Simulation summary

| Formula | Space group | Case | Method | Remark | Result |
|---|---|---|---|---|---|
| β-silyl rubidium | - | - | PBEsol | - | minimum optical phonon frequency ω_min at the Γ point (imaginary modes negative) 48.59 cm⁻¹ |
| CoFe | Pm-3m | (110) surface, 4.0 Å film | TM | - | magnetic moment per atom 2.3 μ_B/atom |
| rhombohedral ordered SnS0.5Se0.5 | R3m, No. 160 | neutral missing sulfur atom (VS), periodic cell with 28 atoms | r²SCAN+rVV10 | - | theoretical maximum bandgap in the neighbourhood of the Fermi energy 0.217 eV; theoretical highest occupied to lowest unoccupied eigenvalue gap 0.083 eV |
| Co3PtAl4 | Im-3m | - | PBEsol | - | theoretical band gap Eg 0.0 eV |
| tetragonal LaInOSe2 | P4/nmm, No. 129 | (100) slab, 6.1 Å slab | HSE06 | - | theoretical min. direct gap 1.713 eV |
| orthorhombic Co3Cu4 | Imm2, No. 44 | - | PBEsol | - | incompressibility 193 GPa |
| monoclinic Ba5Se2S2Te | Cm, No. 8 | - | LDA | doubtful: it includes the strain energy of another functional's geometry | enthalpy of formation -2.2 eV/atom |
| HfRuPtSi2 | I-4m2 | - | PBEsol | - | electronic density of states near the Fermi level (within about 0.4 eV) 0.361 states/eV per atom |
| InSiTe3 | - | neutral antisite indium on the silicon sublattice (InSi) in a sheet, periodic cell with 30 atoms | vdW-DF3-opt2 | - | work function 5.5 eV |
| Bi3Te2S | P-3m1 | V substituting for Bi (next to 3 S), 1 in 18 | rVV10 | - | substitutional energy 0.1 eV |
| orthorhombic Pt6Ni5Si | Cmmm, No. 65 | (010) slab, 5.8 Å slab | r²SCAN+rVV10 | - | electronic density of states near the Fermi level (within about 0.2 eV) 0.982 states/eV per atom; spin polarization around the Fermi energy -58.29 %; largest atomic spin magnetic moment 1.039 Bohr magnetons |
| trigonal SrYPt2P2 | P-3m1, No. 164 | (11-20) slab, 6.1 Å slab | HSE06 | - | theoretical band gap Eg 0.0 eV |
| orthorhombic CaYRhGa | Amm2, No. 38 | (010) slab, 8.1 Å slab | HSE06 | doubtful: it includes the strain energy of another functional's geometry | surface energy σ 0.9 J m⁻² |
| monoclinic YCu6Ga6 | C2/m, No. 12 | neutral missing gallium atom (VGa) (site 2 of 3), periodic cell with 26 atoms | rev-vdW-DF2 | - | electronic density of states near the Fermi level (within about 0.4 eV) 0.332 states/eV per atom |
| rhombohedral HfPt2S6 | R-3, No. 148 | 2D sheet, thickness of 3 layers | HSE06+D3 | - | theoretical min. direct gap 2.383 eV |
| tetragonal K2Ca2PAs | P4mm, No. 99 | - | WC | - | theoretical maximum bandgap in the neighbourhood of the Fermi energy 1.511 eV; theoretical highest occupied to lowest unoccupied eigenvalue gap 1.511 eV |
| tetragonal ZrNbGa | I4/mmm, No. 139 | cadmium dopant on a gallium site (CdGa), substitution level 1/10 | BEEF-vdW | doubtful: it includes the strain energy of another functional's geometry | substitutional energy 2.0 eV |
| orthorhombic K2TaNbO6 | Imm2, No. 44 | neutral missing oxygen atom (VO) (site 2 of 3), periodic cell with 30 atoms | HSE06 | doubtful | cell spin magnetic moment 0.250 Bohr magnetons; largest atomic spin magnetic moment 0.059 Bohr magnetons |
| Li2PbSnS2Se2 | C2 | As substituting for S, 1 in 8 | LDA | - | cell spin magnetic moment 1 Bohr magnetons; largest atomic spin magnetic moment 0.217 Bohr magnetons |
| cubic Ra2Si | Fm-3m, No. 225 | - | HLE17 | - | theoretical band gap Eg 0.2 eV |
| orthorhombic La3Cu4Al2In2 | Fmm2, No. 42 | - | TM | - | electronic density of states near the Fermi level (within about 0.4 eV) 0.471 states/eV per atom |
| trigonal NbTi2C3 | P-3m1, No. 164 | (10-10) slab, 13.3 Å slab | r2SCAN | - | theoretical band gap Eg 0.0 eV |
| CuNiCo6Al4 | I4/mmm | - | PBEsol | - | atomic volume 11 Å³/atom |
| trigonal SrIrGaO6 | P312, No. 149 | (11-20) slab, 10.3 Å slab | r2SCAN | - | electron affinity χ 6.0 eV |